Simulation summary

α-Al2O3 (R-3c), C on Al's site next to a vacancy of O, net spin 0 μB at charge +1 and 1 μB at charge 0, in a metastable form at charge 0 / r²SCAN (remark: one charge is never the lowest (negative U)) / offset ΔQ of the potential energy curve minima for charge states +1 and 0: 1.44 amu^½ Å / ΔR_max between charge states +1 and 0: 0.16 Å
monoclinic hafnia (P21/c), Ca incorporated on the Hf sublattice neighboring a vacant O site (Ca_Hf–Va_O), on the O site with 3 Hf neighbours at a mean 2.08 Å, net spin 1 μB at charge -1 and 0 μB at charge -2, in a metastable form at charge -2 / r²SCAN / offset ΔQ of the potential energy curve minima for charge states -1 and -2: 2.56 amu^½ Å / ΔR_max between charge states -1 and -2: 0.13 Å
β-silicon nitride (P63/m), Ti incorporated on the Si sublattice neighboring a vacant N site (Ti_Si–Va_N), on the N site with 3 Si neighbours at a mean 1.74 Å, net spin 1 μB at charge -2 and 2 μB at charge -3 / HSE (remark: the spin is unsure) / offset ΔQ of the potential energy curve minima for charge states -2 and -3: 1.25 amu^½ Å / ΔR_max between charge states -2 and -3: 0.12 Å
IGZO (P2/m), Li incorporated on the Zn sublattice neighboring Li incorporated on the Zn sublattice (Li_Zn–Li_Zn), with its cations ordered, net spin 1 μB at charge -1 and 0 μB at charge -2 / DD-r²SCAN (remark: the pair isn't bound at some charges) / offset ΔQ of the potential energy curve minima for charge states -1 and -2: 4.74 amu^½ Å / ΔR_max between charge states -1 and -2: 0.35 Å
cubic Y2O3 (Ia-3), Al on Y's site, on the Y site with 6 O neighbours at a mean 2.28 Å, net spin 0 μB at charge 0 and 1 μB at charge -1 / HSE / offset ΔQ of the potential energy curve minima for charge states 0 and -1: 2.73 amu^½ Å / ΔR_max between charge states 0 and -1: 0.14 Å
silicon, substitutional Al neighboring a C interstitial defect (Al_Si–C_i), net spin 1 μB at charge 0 and 0 μB at charge -1, in a metastable form at charge -1 / HISS / offset ΔQ of the potential energy curve minima for charge states 0 and -1: 0.89 amu^½ Å / ΔR_max between charge states 0 and -1: 0.08 Å
4H-silicon carbide (P63mc), Mg incorporated on the Si sublattice neighboring P incorporated on the C sublattice (Mg_Si–P_C), on the quasi-cubic site of C and the quasi-cubic site of Si, net spin 2 μB at charge +1 and 1 μB at charge 0 / HISS (remark: the spin is unsure) / offset ΔQ of the potential energy curve minima for charge states +1 and 0: 0.99 amu^½ Å / ΔR_max between charge states +1 and 0: 0.08 Å
h-boron nitride, Al incorporated on the B sublattice (Al_B), net spin 1 μB at charge -1 and 0 μB at charge -2 / r²SCAN (remark: one charge is never the lowest (negative U)) / offset ΔQ of the potential energy curve minima for charge states -1 and -2: 2.04 amu^½ Å / ΔR_max between charge states -1 and -2: 0.20 Å
wurtzite AlN (P63mc), As on Al's site, net spin 1 μB at charge -3 and 0 μB at charge -4 / HISS (remark: one charge is never the lowest (negative U); an unsure charge correction) / offset ΔQ of the potential energy curve minima for charge states -3 and -4: 1.72 amu^½ Å / ΔR_max between charge states -3 and -4: 0.21 Å
interstitial O atom in the vicinity of the a-HfO2/a-Al2O3 interface, 3.2 Å into the amorphous HfO2 from interface 2, bonded to 1 Al + 1 Hf + 1 O at charge +2, bonded to 1 Al + 2 Hf at charge -2 / HSE (remark: one site in one model; a metastable level; this method missed its lab check; includes rebonding) / total mass-weighted displacement, 0/-1: 22.7 amu^½ Å
C (Fd-3m), vacancy of C next to interstitial H, net spin 1 μB at charge 0 and 2 μB at charge -1 / HISS (remark: may be a broken-symmetry spin state) / offset ΔQ of the potential energy curve minima for charge states 0 and -1: 0.39 amu^½ Å / ΔR_max between charge states 0 and -1: 0.06 Å
Ga replacing Si near the interface of SiO2 on the polar Al0.25Ga0.75N surfaces, 6.0 Å into the amorphous SiO2 from interface 1, the metal face, (0001), of Al0.25Ga0.75N against SiO2, at a site bonded to 4 O / HSE (remark: one site in one model; involves a charge at which the stack's own anions bond to each other; this method missed its lab check; includes rebonding) / total mass-weighted displacement, +1/0: 6.1 amu^½ Å
an N vacancy near the interface of Al2SiO5 on GaN(0001), 1.5 Å into the GaN from interface 1, the Ga face, (0001), of GaN against Al2SiO5, at a site bonded to 4 Ga / HSE (remark: one site in one model; the defect moves or rebonds away from this site; includes a wider rearrangement of the stack; not converged with the cell's size; this method missed its lab check; includes rebonding) / total mass-weighted displacement, +3/+1: 20.4 amu^½ Å
interstitial O near the interface of monoclinic HfO2(001) on amorphous SiO2, 0.1 Å into the monoclinic HfO2 from interface 1, bonded to 1 O at charge +2, bonded to 2 Si at charge -2 / HSE (remark: one site in one model; a metastable level; includes a wider rearrangement of the stack; the defect moves or rebonds away from this site; not converged with the cell's size; its depth differs with its charge; this method missed its lab check; includes rebonding) / total mass-weighted displacement, 0/-1: 24.0 amu^½ Å
β-Ga2O3 (C2/m), As on Ga's site, on the Ga site with 4 O neighbours at a mean 1.84 Å, net spin 0 μB at charge +2 and 1 μB at charge +1 / HISS (remark: one charge is never the lowest (negative U)) / offset ΔQ of the potential energy curve minima for charge states +2 and +1: 3.16 amu^½ Å / ΔR_max between charge states +2 and +1: 0.35 Å
HfZrO4 (Pc), Zn on Hf's site, net spin 0 μB at charge 0 and 1 μB at charge -1 / HSE (remark: one charge is never the lowest (negative U)) / offset ΔQ of the potential energy curve minima for charge states 0 and -1: 6.28 amu^½ Å / ΔR_max between charge states 0 and -1: 1.06 Å
MgO (Fm-3m), Pb on Mg's site, net spin 0 μB at charge +2 and 1 μB at charge +1 / DD-r²SCAN / offset ΔQ of the potential energy curve minima for charge states +2 and +1: 1.22 amu^½ Å / ΔR_max between charge states +2 and +1: 0.11 Å
zinc-blende GaAs (F-43m), F on As's site, net spin 0 μB at charge +2 and 1 μB at charge +1 / DD-r²SCAN (remark: one charge is never the lowest (negative U)) / offset ΔQ of the potential energy curve minima for charge states +2 and +1: 5.08 amu^½ Å / ΔR_max between charge states +2 and +1: 0.54 Å
rutile tin dioxide (P42/mnm), Ti incorporated on the Sn sublattice (Ti_Sn), net spin 1 μB at charge +1 and 0 μB at charge 0 / HISS / offset ΔQ of the potential energy curve minima for charge states +1 and 0: 3.27 amu^½ Å / ΔR_max between charge states +1 and 0: 0.24 Å
rutile germania, Hg incorporated on the Ge sublattice (Hg_Ge), net spin 2 μB at charge 0 and 1 μB at charge -1 / DD-r²SCAN / offset ΔQ of the potential energy curve minima for charge states 0 and -1: 1.06 amu^½ Å / ΔR_max between charge states 0 and -1: 0.10 Å
α-quartz silica, S incorporated on the O sublattice neighboring Sn incorporated on the Si sublattice (S_O–Sn_Si), net spin 1 μB at charge +3 and 0 μB at charge +2, in a metastable form at charge +3 / HISS (remark: it has rearranged away from the named sites; one charge is never the lowest (negative U); an unsure charge correction) / offset ΔQ of the potential energy curve minima for charge states +3 and +2: 4.15 amu^½ Å / ΔR_max between charge states +3 and +2: 0.31 Å
tetragonal STO, Hg incorporated on the Ti sublattice (Hg_Ti), net spin 0 μB at charge 0 and 1 μB at charge -1, in a metastable form at charge 0 / HISS (remark: one charge is never the lowest (negative U); depends on the cell's size; may include a distortion of the host itself) / offset ΔQ of the potential energy curve minima for charge states 0 and -1: 2.71 amu^½ Å / ΔR_max between charge states 0 and -1: 0.23 Å
interstitial H near the interface of HfO2/SiO2 on Si(001), 4.8 Å into the amorphous HfO2 from interface 2, the first interface of SiO2 with HfO2, bonded to 1 O at charge +1, bonded to 3 Hf at charge -1 / HSE (remark: one site in one model; one charge is only metastable; the H stays a proton, with its electrons on the stack's own atoms; this method missed its lab check) / total mass-weighted displacement, +1/0: 5.1 amu^½ Å
gallium phosphide, P interstitial (P_i), net spin 0 μB at charge +1 and 1 μB at charge 0, in a metastable form at charge 0 / HSE / offset ΔQ of the potential energy curve minima for charge states +1 and 0: 5.09 amu^½ Å / ΔR_max between charge states +1 and 0: 0.56 Å